Crystal, Case, Theory, Remark, Result
otherwise clean Si(001)-2×1 at ε∥ = −1.5%, "reaction H* + H* → H2(g) (recombinative desorption) at neighbouring atoms of two dimers in one row (Si-H and Si-H), lateral cell area of 2.29 nm²", RPBE//r2SCAN+rVV10, "not checked against measurements; a state with two lone dangling bonds may have a lower, spin-polarized form", "reaction energy (to the separated products) 1.29 eV; reaction energy (to the adsorbed products, before desorption) 1.31 eV; desorption energy of the gaseous product -0.02 eV"
reaction Ir(cod)(Cp)* + O* → Ir(cod)* + cyclo[CH(O)CHCHCHCH]* on Ir(111), "cod: 1,5-cyclooctadiene", optB88-vdW//rev-vdW-DF2, this method puts whole depositions too far uphill, reaction energy (each species adsorbed separately) -2.39 eV
the reaction CH3C(CH3)NCHC* → CH3C(CH2)NCHC* + H* on Si-terminated CoSi2(111), -, rev-vdW-DF2, not checked against measurements, reaction energy (each species adsorbed separately) 0.25 eV
surface reaction cyclo[C(CH2CH3)CH2CH2CH2CH2CH2](ads) → cyclo[C(CH2CH3)CH2CH2CH2CH2CH](ads) + H(ads) on Ru(10-15), -, r2SCAN+rVV10//rev-vdW-DF2, not checked against measurements, reaction energy (each species adsorbed separately) -0.85 eV
reaction chain-C6* → 2 CCC* on Al/Sc-terminated Al3Sc(111), chain-C6: a chain of bare carbon atoms, RPBE//rev-vdW-DF2, not checked against measurements, reaction energy (each species adsorbed separately) -0.02 eV
HBr_ads → Br_ads + H_ads on the (321) surface of molybdenum, -, RPBE//rev-vdW-DF2, not checked against measurements, reaction energy (each species adsorbed separately) -2.77 eV
bare W(110), "reaction MoO2Cl2 → MoOCl2* + O* at a full inhibitor layer of acetylacetone (enol) (bound by Hacac → C5H7O2* + ½ H2; 2.7 per nm²), 1.48 nm² cell", r2SCAN+rVV10, not checked against measurements, reaction energy (from the separated reactants to the adsorbed products) -3.41 eV
reaction Rh(EtCp)(chd)* + O* → Rh(EtCp)* + cyclo[CH(O)CH2CH2CHCHCH]* on Rh(111), "chd: 1,3-cyclohexadiene", optB88-vdW//rev-vdW-DF2, this method puts whole depositions too far uphill, reaction energy (each species adsorbed separately) -1.68 eV